First-principles data

monoclinic HfO2 in P21/c, Pd on Hf's site, net spin 0 μB at charge 0 and 1 μB at charge -1 by DD-r²SCAN => ΔQ in the one-dimensional configuration coordinate diagram (0/-1) 2.21 amu^½ Å, largest single-atom relaxation between charge states 0 and -1 0.23 angstrom
glassy In2O3, O atom (bonded to 3 In; 3.78 Å from the defect) at interstitial H (charge +1; as a hydroxyl; nearest metals In at 2.6 Å, In at 2.8 Å, In at 2.9 Å, In at 3.2 Å and In at 3.3 Å) by HSE06 on r²SCAN geometries (remark: such values missed their lab check; a learned potential made the glass) => ¹⁷O quadrupole coupling C_Q (eQV_zz/h) 5.49 MHz
one Fe atom on free-standing monolayer h-BN with a single B vacancy, where it lands, in a periodic sheet of 71 atoms by HSE06+rVV10 on r²SCAN+rVV10 geometries => HOMO energy relative to the vacuum level on the atom's side -6.06 eV, LUMO energy relative to the vacuum level on the atom's side -2.94 eV
one Sn atom on free-standing monolayer 1T-TiS2 with two S vacancies, one in each face and as close as they can be, at its deepest site by r²SCAN+rVV10 => out-of-plane distance from the center plane of the sheet 2.42 angstrom, q_Bader(Sn) 0.54 e, minimum Sn–S distance 2.57 angstrom, minimum Sn–Ti distance 3.04 angstrom
[Fe(NH3)4(H2O)2]³⁺(aq) + NH3(aq) ⇌ [Fe(NH3)5(H2O)]³⁺(aq) + H2O by PBE0-D3(BJ)/SMD//B3LYP-D4 with 12 explicit outer waters (remark: the same calculation in ωB97M-V/SMD missed its lab check; the method's mean absolute error on like measurements is 2.2 log units) => log10 of the association constant at 25 °C -2.3
Ta2Si in I4/mcm by r2SCAN meta-GGA (remark: not checked against measurements) => spin-summed Fermi surface area 18.4 Å⁻², v_F (Fermi-surface average) 4.49 ×10⁵ m/s, g(E_F), electronic density of states per atom at the Fermi level 0.475 states/(eV atom)
amorphous InGaZnO4, In atom (bonded to 5 O; 3.78 Å from the defect) at an O vacancy holding one H (charge +1; as H on metal; the missing O was bonded to 1 In, 1 Ga and 1 Zn; nearest metals Ga at 1.8 Å, Zn at 2.1 Å, In at 2.4 Å, Zn at 3.0 Å and Ga at 3.5 Å) by LAK on r²SCAN geometries (remark: such values missed their lab check, which had only other elements; a learned potential made the glass; includes a lasting rearrangement of the glass; the sign means little, as η is near 1) => nuclear quadrupole interaction constant C_Q(¹¹⁵In) 180 MHz
two-atom system of uncharged Ca and I in free space, most stable electronic state found within the spin-unrestricted approach by scalar-relativistic r²SCAN => ⟨S²⟩(R = 1.2 Å) 3.76, ⟨S²⟩(R = 1.3 Å) 0.79, ⟨S²⟩(R = 1.4 Å) 0.87, ⟨S²⟩(R = 1.5 Å) 0.75, ⟨S²⟩(R = 1.6 Å) 0.75, ⟨S²⟩(R = 1.8 Å) 0.75
tetragonal rutile SnO2, complex of a vacancy on the O sublattice and substitutional N on the O site (VO–NO), charge +2, spin 1/2, about C2v symmetry, nucleus: Sn with 5 O at 2.03 to 2.06 Å and 1 N at 2.25 Å, 2.25 Å from the atom with the most spin by HSE06 hybrid DFT => net unpaired spin inside the atomic Voronoi polyhedron -0.005 electrons, s-orbital spin population in the atom's PAW sphere -0.004 electrons, spin-up minus spin-down p occupation in the atom's PAW sphere -0.006 electrons, d-orbital spin population in the atom's PAW sphere -0.001 electrons, atomic f spin population ρ_f (PAW sphere) 0.001 electrons
the gas-phase ligand exchange TaF5 + Zn(C2H5)2 → Ta(C2H5)F4 + Zn(C2H5)F by collision-limit rate theory on r²SCAN-D4//ωB97X-D3(BJ) (remark: not checked against measurements; no saddle was found, and the real rate may be far lower) => log10 of an upper bound on the high-pressure-limit rate coefficient in cm³ molecule⁻¹ s⁻¹ at 100 °C -15.6, log10 of an upper bound on the high-pressure-limit rate coefficient in cm³ molecule⁻¹ s⁻¹ at 200 °C -14.2, log10 of an upper bound on the high-pressure-limit rate coefficient in cm³ molecule⁻¹ s⁻¹ at 300 °C -13.2, log10 of an upper bound on the high-pressure-limit rate coefficient in cm³ molecule⁻¹ s⁻¹ at 400 °C -12.5
BN in F-43m, interstitial Cu, charge -1, no free-carrier scattering, 1e20 defects/cm³, 300 K, relaxation-time approximation by r²SCAN + T-matrix and Boltzmann transport (remark: this method missed its lab check on dopants that give free carriers; the defect's scattering is probably a little low) => phonon frequency at 50% cumulative lattice thermal conductivity 8.8 THz, phonon MFP at 50% thermal conductivity accumulation 84 nm
the reaction CHNH* → CNH* + H* on Ni-terminated δ-Ni2Si(100) (axes b < a < c) by rev-vdW-DF2 => breaking C-H bond distance at the TS 1.56 angstrom, absolute value of the transition-state imaginary frequency, frozen slab 576 cm⁻¹, q_ads(TS), net Bader charge -0.26 e, ZPE correction to the forward barrier -0.19 eV
germanium replacing one host atom in the outermost plane of the palladium (100) surface by RPBE on rescaled rev-vdW-DF2 geometries (remark: the same calculation in rev-vdW-DF2 missed its lab check on pure metals) => formation energy of substitutional Ge on the Pd site (referenced to the elemental solids) -1.86 eV, energy of segregation from the corresponding site 3.9 Å deep to this site (negative if favorable) -0.22 eV
SiO2 on the polar faces of GaN, Ga atom (bonded to 3 N at 1.98 to 2.01 Å; 0.0 Å from the defect's centre; 0.6 Å into the GaN from the interface at the Ga face (0001) of GaN) at a Ga dangling bond (backed by three N) (charge 0; spin moment 1 μB; 0.6 Å into the GaN from the interface at the Ga face (0001) of GaN) in a stack by PBEsol ΔSCF on HSE06 geometries (remark: atoms' shifts narrowly missed their lab check; one small model of the interface) => Ga 2p binding-energy shift excluding final-state screening, vs. the same atom with no defect 0.33 eV, final-state (screening) contribution to the Ga 2p binding energy shift relative to the same atom in the defect-free structure -0.20 eV
a-InGaZnO (In:Ga:Zn = 1:3:6), Ga atom (bonded to 4 O; 3.09 Å from the defect) at interstitial H (charge -1; as H on metal; nearest metals Ga at 1.6 Å, Zn at 1.9 Å, Zn at 2.6 Å, Ga at 2.7 Å and Ga at 3.1 Å) by HSE06 on r²SCAN geometries (remark: such values missed their lab check; a learned potential made the glass; usually not the lowest form at this charge; the sign means little, as η is near 1) => NQCC C_Q for Ga-71 -10.1 MHz
HCOO/Ru(10-15), slab cell with a surface area of 1.35 nm² by RPBE//rev-vdW-DF2 => average formation energy ΔE_form per adsorbed species at 8.9 adsorbates/nm², with gaseous H2O, CH4 and H2 as references 2.09 eV
reaction Ir(CH2CHCHCH2)Cp(g) + 5/8 CH3OH(g) → Ir(s) + 9/4 CH2CHCHCH2(g) + 5/8 CO(g) by rev-vdW-DF2 (remark: this method missed its lab check, putting depositions too far uphill) => reaction energy (electronic) 0.31 eV, reaction free energy ΔG(T = 200 °C, p_i = 1 bar for each gas) -0.97 eV, reaction free energy ΔG(T = 300 °C, p_i = 1 bar for each gas) -1.22 eV, reaction free energy ΔG(T = 400 °C, p_i = 1 bar for each gas) -1.46 eV
Ce-doped tetragonal ZrO2 (P42/nmc) with 18.8% of the cation sites substituted, stress-free, Zr26Ce6O64 SQS supercell, one configuration by r2SCAN meta-GGA (remark: not checked against measurements) => mean optical dielectric constant 5.46
bare W(110) surface, reaction Hf(NMe2)4 → C8H23HfN4* + H* (by C-H scission; Hf(NMe2)4 = tetrakis(dimethylamido)hafnium) at a full inhibitor layer of N,N-dimethylaniline (bound by PhNMe2 → C8H10N* + ½ H2; 2.0 per nm²), less one molecule per cell,, cell footprint 1.48 nm², gas pressure set to 10 Pa by transition-state theory on r²SCAN+rVV10 (remark: not checked against measurements; with estimated vibrations) => Arrhenius E_a of the reaction from the adsorbed state at 250 °C 0.41 eV, log10 of the prefactor of the reaction from the adsorbed state in s⁻¹ at 250 °C 13.1, log10 of the surface reaction rate constant relative to the adsorbed state, k in s⁻¹, T = 250 °C 9.2, log10(k_−1/s⁻¹) for the reverse step at 250 °C 1.4, log10 of the reaction probability at 250 °C -1.6
pristine Cu(111), O atom (bonded to 2 O) of intact adsorbed O3, coverage 1.14 × 10¹⁴ cm⁻² by r²SCAN+rVV10 (remark: at best metastable, as a reacted form is lower) => O–O bond length 1.43 angstrom, height relative to the topmost heavy atom of the surface before adsorption 2.4 angstrom
bilayer-stepped 4H-SiC(000-1), otherwise H-saturated, reaction Br* + H* → HBr(g) (recombinative desorption) at two neighbouring atoms of a step's edge (Si-Br and Si-H), in-plane supercell area 2.62 nm² by rev-vdW-DF2//r²SCAN+rVV10 (remark: not checked against measurements; a structure isn't fully relaxed; its electronic state is in doubt) => net reaction energy to the desorbed, separated products 4.02 eV, product desorption energy 0.28 eV
borophosphosilicate glass (BPSG) with 3 B and 2 P atoms per 14 Si atoms (Si28B6P4O75 cell), one Ne atom, most favorable site in one cell, center to nearest glass atom 2.92 Å before insertion, shortest contact after insertion 2.93 Å for Ne–O, no thermal motion by r²SCAN+rVV10 (remark: the glass is a bond-switching model) => largest harmonic wavenumber of the guest species with the host immobilized 70 cm⁻¹, harmonic wavenumber ν̃ of the 2nd highest guest mode in a rigid glass matrix 50 cm⁻¹, harmonic vibrational frequency of the guest's 3rd highest mode with the glass atoms frozen 40 cm⁻¹
CF3CHFCHF + F⁻ channel of DEA to gaseous CF3CHFCHF2, parent molecule: 1,1,1,2,3,3-hexafluoropropane by r²SCAN-D4//ωB97X-D3(BJ) (remark: not checked against measurements) => thermodynamic threshold (T = 0 K) 1.52 eV
polar Pca2₁ phase of HfO2 with 12.5 cat.% Tm and compensating vacancies on 3.12% of O sites, mechanically free, single Hf28Tm4O62 SQS, monodomain, long axis as 1, polarization as 3, sign of P taken from the fluorite reference by r²SCAN+rVV10 (remark: not checked against measurements) => 33 component of the piezoelectric strain tensor d -1.1 pm/V, 31 component of the piezoelectric strain tensor d 2.4 pm/V, 32 component of the piezoelectric strain tensor d -3.3 pm/V, 15 component of the piezoelectric strain tensor d 4.4 pm/V, 24 component of the piezoelectric strain tensor d 8.4 pm/V, thin-film piezoelectric coefficient d33,f along c, substrate-clamped -1.51 pm/V
SiH2OCH(CH3)2 adsorbed on Si-terminated C49-TiSi2(021) (axes a < c < b) by rev-vdW-DF2 (remark: this method missed its lab check) => E_f (vs. CH4(g), H2O(g), SiH4(g), H2(g)) 0.28 eV
reaction CoF* → Co* + F* on the Co/Si-terminated CoSi(100) surface by RPBE//rev-vdW-DF2 (remark: this method puts whole depositions too far uphill) => ΔE_r (each adsorbed species calculated separately) -0.06 eV
Pd(acac)2 adsorbed on hydroxylated α-Al2O3(0001), with 15.3 bridging OH per nm², molecular adsorption, coverage 0.73 nm⁻² by r²SCAN+rVV10 => net atoms-in-molecules (Bader) charge on the adsorbate 0.01 e, vacuum level shift upon adsorption 0.18 eV
the aqueous oxidation of the Ge-H bond of Ge(SiH3)(OH)2-H (a cluster model of SiGe) by HO2⁻, 3 further explicit waters, etchant at 1 mol/L, one-step oxidation by PBE0-D3(BJ)/SMD//B3LYP-D4 (remark: this method missed its lab check; the change with temperature is unreliable; ωB97M-V's barriers for Ge and SiGe are far above those from measured etch rates) => log10 of the per-bond transition state theory rate in s⁻¹ at 80 °C in 1 M etchant -1.4
otherwise H-covered Si(001)-2×1, reaction CH2CH(CH3)2* → H* + CH2C(CH3)2(g) (β-hydride elimination; the group's β H atom goes to the Si atom that bore the alkyl) at the two atoms of one dimer (Si-CH2CH(CH3)2 and Si-H), 2.36 nm² cell by HSE06-D3(BJ)//r²SCAN+rVV10 (remark: not checked against measurements) => E_a 2.98 eV, reverse barrier from the adsorbed products 1.63 eV
Rh in Fm-3m, Cl interstitial (Cl(i)) by DFT (PBEsol) (remark: not checked against measurements) => relative formation energy of Cl (most stable site = 0) 2.43 eV
gas-phase ion-pair formation e⁻ + SeMe(SH) → Se(SH)⁻ + CH3⁺ + e⁻ by ωB97M-V//ωB97X-D3(BJ) (remark: not checked against measurements) => thermodynamic threshold (T = 0 K) 10.19 eV
gaseous Ge(OEt)3⁻, singlet, anion of: triethoxogermanium by ωB97X-D3(BJ) => net Hirshfeld charge on the Ge atom 0.14 e, least positive Hirshfeld charge on one ethoxo ligand -0.40 e, most positive Hirshfeld charge on one ethoxo ligand -0.36 e